## La2ZrBe4 (space group R-3m)
r2SCAN+rVV10 results
calculated band gap: 0.00 eV

## Ta2AuB (space group Cmcm)
r2SCAN results
bulk modulus: 246 GPa